{"compound": "Si at the Σ7 (321)/[-111] symmetric tilt GB in bcc W", "system": "0.94 nm² per solute atom", "method": "PBEsol", "remark": "the same calculation in r2SCAN missed its lab check", "segregation energy at the preferred site with respect to the substitutional position in bulk W (negative = exothermic) [eV]": -1.21}